polar orthorhombic (Pca21) Hf0.5Zr0.5O2 with Ge on 6.25% of the cation sites (clamped to the polar phase's (001) plane at +3% biaxial strain, in its own lowest orientation, one quasi-random Hf15Zr15Ge2O64 cell) was studied in r2SCAN+rVV10 (remark: not checked against measurements; the best-oriented polar phase is strongly distorted), where its min(apc, bpc, cpc) equals 4.947 Å, its intermediate-length cell edge in the pseudocubic setting equals 5.168 Å and its longest pseudocubic lattice constant equals 5.436 Å.
Within HSE06-D3//r2SCAN+rVV10, F2 adsorbed on β-Si3N4(0001) with 6.0 OH and 6.0 NH per nm² (coverage 0.67 per nm², intact) (remark: not checked against measurements; the surface is metastable, as it has a lower form; at best metastable, as a reacted form is lower in r2SCAN+rVV10) is found to have an adsorption energy E_ads (negative = exothermic) of -0.04 eV.
Within HSE06 on r2SCAN geometries, an O atom (bonded to 2 In and 2 Zn; 3.63 Å from the defect) (the lower in coupling of 2 such) at an O vacancy (charge 0; the missing O was bonded to 2 In and 2 Zn; nearest metals Zn at 1.7 Å, In at 1.8 Å, In at 2.0 Å, Zn at 2.4 Å and Zn at 3.1 Å) in a-In–Ga–Zn–O with cation ratio In:Ga:Zn = 5:1:6 (remark: such values missed their lab check; a learned potential made the glass; the sign means little, as η is near 1) is found to have a nuclear quadrupole coupling constant C_Q of ¹⁷O of -2.26 MHz.
Ir_i in amorphous Ti₃₈B₂₅N₃₇ (relaxed from the largest voids, mean over sites) was studied in r2SCAN (remark: not checked against measurements; a learned potential made the glass; the glass settled further at some sites), where its dissolution energy relative to bulk Ir equals -0.12 eV.
the ligand redistribution HfF₄(g) + SiH₂Cl₂(g) → HfHF₃(g) + SiHCl₂F(g) was studied in CCSD(T)//ωB97X-D3(BJ) (remark: not checked against measurements; its basis overbinds saddles with such heavy atoms, so the barrier is probably too low), where its singlet TS enthalpy at 298 K with respect to the isolated reactants (step 1 of 2) equals 63.7 kJ/mol.
Within r2SCAN, a Ru_Zr center in monoclinic zirconia (net spin 1 μB at charge -3 and 0 μB at charge -4, in a metastable form at charge -3) (remark: one charge is never the lowest (negative U); a lower electronic state was found; the carrier changes its orbital on the way; one vibration describes it poorly; the host also self-traps holes; such barriers missed their lab check, and real ones can be far lower) is found to have a Marcus barrier for hole capture in charge state -4 of 0.96 eV.
the reaction Ru(CH2CHCHCH2)(PhEt)* → Ru(CH2CHCHCH)(PhEt)* + H* on Ru(0001) precovered with 10.1 H per nm² (1.59 nm² cell, PhEt: ethylbenzene) was studied in harmonic transition-state theory on optB88-vdW//rev-vdW-DF2 (remark: the same calculation in rev-vdW-DF2 missed its lab check on clean surfaces' barriers; the barrier may be far too high, as the path may not begin at the reactant's lowest pose; the search may have missed a lower arrangement of the layer; may be too fast, as any rise to the separated fragments isn't counted), where its log10 of the forward rate constant in s⁻¹ at 200 °C equals 2.6, its log10 of the forward rate constant in s⁻¹ at 300 °C equals 4.4, its log10 of the forward rate constant in s⁻¹ at 400 °C equals 5.6 and its log10 of the reactive uptake coefficient at 300 °C, excluding site blocking by the layer equals 0.0.
an adlayer of SiH3 on Si-terminated PtSi(011) (axes b < a < c) (1.58 nm² cell) was studied in optB88-vdW//rev-vdW-DF2 (remark: not checked against measurements), where its E_f per adsorbate at 0.6 nm⁻² (average, referenced to SiH₄(g) and H₂(g)) equals -0.91 eV, its E_f per adsorbate at 2.5 nm⁻² (average, referenced to SiH₄(g) and H₂(g)) equals -0.94 eV, its E_f per adsorbate at 3.8 nm⁻² (average, referenced to SiH₄(g) and H₂(g)) equals -0.92 eV, its E_f per adsorbate at 5.1 nm⁻² (average, referenced to SiH₄(g) and H₂(g)) equals -0.91 eV, its E_f per adsorbate at 5.7 nm⁻² (average, referenced to SiH₄(g) and H₂(g)) equals -0.81 eV and its E_f per adsorbate at 6.3 nm⁻² (average, referenced to SiH₄(g) and H₂(g)) equals -0.72 eV.
Bis(ethylcyclopentadienyl)ruthenium adsorbed on a full inhibitor layer of hexanethiol (bound by HexSH → C6H13S* + ½ H2; 5.6 per nm²), less one molecule per cell, on bare TiN(100) surface (1.78 nm² cell) was studied in transition-state theory on r2SCAN+rVV10 (remark: not checked against measurements; with estimated vibrations), where its Arrhenius E_des for intact molecular desorption at 250 °C equals 0.60 eV, its lg(A/s⁻¹) for desorption of the undissociated molecule, T = 250 °C equals 18.2, its log10 k_des (k_des in s⁻¹) for desorption of the intact molecule at 150 °C equals 11.1 and its log10 k_des (k_des in s⁻¹) for desorption of the intact molecule at 250 °C equals 12.5.
Within r2SCAN+rVV10, adsorption system of CF₃ on hydroxylated Al₂O₃(0001) (α phase), 15.3 bridging OH nm^-2 (coverage 0.73 per nm², intact) (remark: not checked against measurements) is found to have an adsorption energy E_ads (negative = exothermic) of -0.32 eV.
Within RPBE on rescaled r2SCAN geometries, an added oxygen atom in amorphous TaC (in one cell, at the most stable site, with nearby atoms Ta 2.03, Ta 2.12, Ta 2.12, Ta 2.36 Å away, without zero-point energy) (remark: not checked against measurements; a learned potential made the glass) is found to have an incorporation energy per atom at the most stable site (triplet O₂ gas reference) of -3.06 eV.
A Zn atom (bonded to 4 O; 2.16 Å from the defect) at an O vacancy holding one H (charge +1; as H on metal; the missing O was bonded to 2 In and 2 Zn; nearest metals In at 2.0 Å, Zn at 2.2 Å, In at 2.2 Å, Zn at 2.3 Å and Ga at 3.4 Å) in reduced-density amorphous InGaZnO₄ (ρ = 5.24 g cm⁻³) was studied in r2SCAN (remark: not checked against measurements; a learned potential made the glass; without the cell's charged background, about 0.2 eV higher per unit of positive charge; with the core hole its sign may differ), where its initial-state ΔBE(Zn 1s) vs. the Zn mean in the defect-free film equals 0.44 eV and its initial-state Zn 1s core-level shift (CLS) from the same atom's binding energy in the pristine structure equals 0.51 eV.
Within HSE06 (partly with r2SCAN force constants) + T-matrix and Boltzmann transport, the N vacancy in gallium nitride (charge +3, no free-carrier scattering, 1e20 defects/cm³, 300 K, relaxation-time approximation) (remark: the same calculation in r2SCAN missed its lab check on dopants that give free carriers; the defect's scattering is probably a little low; a lower structure may have been missed; this charge state may not be the stable one) is found to have a cut-off frequency below which phonon modes account for 50% of the lattice heat conduction of 1.8 THz and a phonon mean-free-path threshold below which 50% of heat conduction occurs of 830 nm.
the reaction TiCpCl3(g) + 4 SiH2I2(g) → TiSi2(s) + CpH(g) + 3/2 SiCl2(g) + 1/2 SiI2(g) + 7 HI(g) was studied in ωB97M-V with measured sublimation enthalpies and rev-vdW-DF2's formation energy of the solid (remark: this method missed its lab check), where its reaction enthalpy at 298 K equals 6.88 eV.
A Ga atom (with a share of the trapped electrons; neighbours O at 1.90, 1.90 and 1.95 Å; nearest metal In at 2.60 Å; 2.38 Å from the defect) at interstitial H (charge -1; as a hydroxyl; nearest metals Ga at 2.4 Å, In at 2.5 Å, Ga at 2.8 Å, Ga at 2.9 Å and In at 3.0 Å) in a-In–Ga–Zn–O with cation ratio In:Ga:Zn = 1:2:1 was studied in r2SCAN (remark: such values missed their lab check; a learned potential made the glass; it may ionize in a larger cell; metals trap two of the electrons, and in HSE06 such forms are almost never as stable as charge +1; includes a lasting rearrangement of the glass), where its ⁷¹Ga quadrupolar coupling constant C_Q equals -18.0 MHz and its EFG tensor asymmetry equals 0.70.
CH₃NCH₂* → CH₃NCH* + H* on Mo(321) was studied in harmonic transition-state theory on RPBE//rev-vdW-DF2, where its log10 of the forward rate constant in s⁻¹ at 200 °C equals 9.4, its log10 of the forward rate constant in s⁻¹ at 300 °C equals 10.1, its log10 of the forward rate constant in s⁻¹ at 400 °C equals 10.6, its log10 of the reverse reaction rate per site in s⁻¹ at unit coverages and 300 °C equals 5.4 and its log10 of the reactive uptake coefficient per gas-surface collision at T = 300 °C equals 0.0.
Within transition-state theory on optB88-vdW//r2SCAN+rVV10, the reaction Mo(MeCp)(CO)2(NO) → Mo(MeCp)(CO)(NO)* + CO (Mo(MeCp)(CO)2(NO) = dicarbonyl(methylcyclopentadienyl)(nitrosyl)molybdenum) on SiOCH, modeled as methylated amorphous SiO₂ with 2.8 Si-CH₃ and 1.4 OH per nm² (1.45 nm² cell, gas at 10 Pa) (remark: r2SCAN+rVV10 missed its lab check on sticking probabilities; from a constrained structure, not a true saddle; one patch of a glass that a learned potential made; the slab may have a lower form; with estimated vibrations) is found to have a base-10 logarithm of the per-site net rate in s⁻¹ at 150 °C, assuming no competing reactions of -11.8, a base-10 logarithm of the per-site net rate in s⁻¹ at 250 °C, assuming no competing reactions of -9.7, a base-10 logarithm of the per-site net rate in s⁻¹ at 350 °C, assuming no competing reactions of -8.4 and a base-10 logarithm of the per-site net rate in s⁻¹ at 450 °C, assuming no competing reactions of -7.5.
Within RPBE on rescaled rev-vdW-DF2 geometries, Co/Si-terminated CoSi(100) with one Co atom 0.1 Å below the surface replaced by Pt (remark: the same calculation in rev-vdW-DF2 missed its lab check on pure metals) is found to have a segregation energy relative to the equivalent site 4.3 Å below the surface (negative if this site is favored) of -1.31 eV.
Al-terminated RuAl(100) with O at the transition state for inward diffusion (1.4 O atoms/nm², between its most stable site up to 2.15 Å deep and that 2.15 to 4.3 Å deep) was studied in rev-vdW-DF2, where its frozen-host vibration frequency of the oxygen atom for the softer of its two modes transverse to the path equals 617 cm^-1 and its upper transverse-mode frequency of oxygen in the rigid-lattice approximation equals 666 cm^-1.
Within scalar-relativistic PBE0, an isolated pair of neutral N and Te atoms (lowest electronic state found, relative to the separate atoms) (remark: not checked against measurements) is found to have a V(r = 1 Å) of 66.19 eV, a V(r = 1.1 Å) of 39.95 eV, a V(r = 1.2 Å) of 22.69 eV, a V(r = 1.3 Å) of 11.73 eV, a V(r = 1.4 Å) of 4.979 eV and a V(r = 1.5 Å) of 0.986 eV.
Within PBEsol, diffusion of the Si self-interstitial along the coincidence interface of tetragonal WSi2(110) with Ta-terminated WC-type TaN(0001) (matched at 4:9 surface cells, rotated by 0.2°, TaN strained by 3.1% and 2.3%) (remark: the same calculation in r2SCAN missed its lab check; an idealized interface) is found to have an E_segr vs the same defect in bulk WSi₂ (<0 = bound) of -3.27 eV.
Within optB88-vdW//rev-vdW-DF2, CH₂ on the Al/Ni-terminated (110) surface of NiAl at an initial CH₃ coverage of 5.3 nm⁻² (0.94 nm² cell) (remark: the same calculation in rev-vdW-DF2 missed its lab check on clean surfaces) is found to have a reaction energy of formation from gaseous CH₄ and gaseous H₂ of 1.23 eV and a change in adsorption energy relative to the clean surface (positive = weaker binding) of -0.27 eV.
Within RPBE//rev-vdW-DF2, *AlCl3I → *AlCl2I + *Cl on theta-CuAl2(001) (Al-terminated) (remark: this method puts whole depositions too far uphill) is found to have a reaction energy for separately adsorbed reactants and products of -0.33 eV.
N2H4 adsorbed on bare monoclinic HfO2(-111) (coverage 0.76 per nm², intact) was studied in r2SCAN+rVV10, where its surface deformation energy equals 0.51 eV, its distortion energy of the adsorbate, E_dist,ads equals 0.13 eV, its E_int between the deformed adsorbate and surface equals -2.73 eV, its E_ads,nl (nonlocal dispersion part of the adsorption energy) equals -0.30 eV, its ZPE change on adsorption equals 0.12 eV and its harmonic wavenumber of the highest-frequency adsorbate mode equals 3494 cm^-1.